r2SCAN predicts that La2MgO2Se2 (P-4m2) has a ⟨q_Bader⟩(La) of 2.05 e, a ⟨q_Bader⟩(Mg) of 1.64 e, a ⟨q_Bader⟩(O) of -1.34 e and a ⟨q_Bader⟩(Se) of -1.53 e.
r2SCAN predicts that Cs3NaPb4 (Cmcm) has a ⟨q_Bader⟩(Cs) of 0.69 e, a ⟨q_Bader⟩(Na) of 0.77 e and a ⟨q_Bader⟩(Pb) of -0.71 e.
r²SCAN+rVV10 gives Rb2SrNb6Cl18 (R-3) a ⟨q_Bader⟩(Rb) of 0.88 e, a ⟨q_Bader⟩(Sr) of 1.64 e, a ⟨q_Bader⟩(Nb) of 1.39 e and a ⟨q_Bader⟩(Cl) of -0.65 e.
r2SCAN predicts that MnPtZnGa (I-4m2) has a ⟨q_Bader⟩(Mn) of 0.73 e, a ⟨q_Bader⟩(Pt) of -1.32 e, a ⟨q_Bader⟩(Zn) of 0.30 e and a ⟨q_Bader⟩(Ga) of 0.28 e.
r2SCAN predicts that La6PtAu5 (Immm) has a ⟨q_Bader⟩(La) of 1.49 e, a ⟨q_Bader⟩(Pt) of -1.82 e and a ⟨q_Bader⟩(Au) of -1.43 e.
r2SCAN predicts that BaTl4 (C2/m) has a ⟨q_Bader⟩(Ba) of 1.24 e and a ⟨q_Bader⟩(Tl) of -0.31 e.
r²SCAN+rVV10 predicts that Rb6OTe2 (P-3m1) has a ⟨q_Bader⟩(Rb) of 0.75 e, a ⟨q_Bader⟩(O) of -1.50 e and a ⟨q_Bader⟩(Te) of -1.49 e.
r2SCAN gives CeHg2 (P6/mmm) a ⟨q_Bader⟩(Ce) of 1.33 e and a ⟨q_Bader⟩(Hg) of -0.66 e.
r²SCAN+rVV10 predicts that Ni5GaTe2 (I4/mmm) has a ⟨q_Bader⟩(Ni) of -0.08 e, a ⟨q_Bader⟩(Ga) of 0.44 e and a ⟨q_Bader⟩(Te) of -0.03 e.
r2SCAN predicts that Hf5MnCo4 (P4/mmm) has a ⟨q_Bader⟩(Hf) of 1.32 e, a ⟨q_Bader⟩(Mn) of -1.23 e and a ⟨q_Bader⟩(Co) of -1.35 e.
r2SCAN gives Ba3MgRuIrO9 (P-3m1) a ⟨q_Bader⟩(Ba) of 1.61 e, a ⟨q_Bader⟩(Mg) of 1.77 e, a ⟨q_Bader⟩(Ru) of 2.01 e, a ⟨q_Bader⟩(Ir) of 1.93 e and a ⟨q_Bader⟩(O) of -1.17 e.
r2SCAN predicts that CaSbO2I (Cmcm) has a ⟨q_Bader⟩(Ca) of 1.61 e, a ⟨q_Bader⟩(Sb) of 1.87 e, a ⟨q_Bader⟩(O) of -1.36 e and a ⟨q_Bader⟩(I) of -0.75 e.
r²SCAN+rVV10 gives Y8AgGe3Te4 (R-3m) a ⟨q_Bader⟩(Y) of 1.71 e, a ⟨q_Bader⟩(Ag) of -1.53 e, a ⟨q_Bader⟩(Ge) of -2.13 e and a ⟨q_Bader⟩(Te) of -1.44 e.
r2SCAN predicts that CaLaGa2 (Fm-3m) has a ⟨q_Bader⟩(Ca) of 1.31 e, a ⟨q_Bader⟩(La) of 1.23 e and a ⟨q_Bader⟩(Ga) of -1.27 e.
r2SCAN gives EuCo2P2 (I4/mmm) a ⟨q_Bader⟩(Eu) of 1.40 e, a ⟨q_Bader⟩(Co) of 0.10 e and a ⟨q_Bader⟩(P) of -0.80 e.
r2SCAN predicts that Sc2Ni9Al (P4/mmm) has a ⟨q_Bader⟩(Sc) of 1.50 e, a ⟨q_Bader⟩(Ni) of -0.56 e and a ⟨q_Bader⟩(Al) of 2.00 e.
r²SCAN+U+rVV10 predicts that RbSrFe2Br8 (P1) has a ⟨q_Bader⟩(Rb) of 0.87 e, a ⟨q_Bader⟩(Sr) of 1.61 e, a ⟨q_Bader⟩(Fe) of 1.31 e and a ⟨q_Bader⟩(Br) of -0.64 e.
r2SCAN predicts that Ti5Nb5Sb6 (Amm2) has a ⟨q_Bader⟩(Ti) of 1.03 e, a ⟨q_Bader⟩(Nb) of 0.59 e and a ⟨q_Bader⟩(Sb) of -1.35 e.
r2SCAN predicts that SrMg3 (R-3m) has a ⟨q_Bader⟩(Sr) of 1.22 e and a ⟨q_Bader⟩(Mg) of -0.41 e.
r2SCAN gives Sr2Mg3Zn4Al (P-4m2) a ⟨q_Bader⟩(Sr) of 1.33 e, a ⟨q_Bader⟩(Mg) of 1.27 e, a ⟨q_Bader⟩(Zn) of -1.62 e and a ⟨q_Bader⟩(Al) of 0.01 e.
r²SCAN+rVV10 gives CsCdInCl6 (P312) a ⟨q_Bader⟩(Cs) of 0.90 e, a ⟨q_Bader⟩(Cd) of 1.23 e, a ⟨q_Bader⟩(In) of 1.76 e and a ⟨q_Bader⟩(Cl) of -0.65 e.
r2SCAN gives LaYAl (P-6m2) a ⟨q_Bader⟩(La) of 0.71 e, a ⟨q_Bader⟩(Y) of 1.24 e and a ⟨q_Bader⟩(Al) of -1.96 e.
r2SCAN gives Ca4LaZn5 (P4/mmm) a ⟨q_Bader⟩(Ca) of 1.29 e, a ⟨q_Bader⟩(La) of 1.11 e and a ⟨q_Bader⟩(Zn) of -1.26 e.
r2SCAN gives Ba2SmReO6 (Fm-3m) a ⟨q_Bader⟩(Ba) of 1.58 e, a ⟨q_Bader⟩(Sm) of 2.11 e, a ⟨q_Bader⟩(Re) of 2.59 e and a ⟨q_Bader⟩(O) of -1.31 e.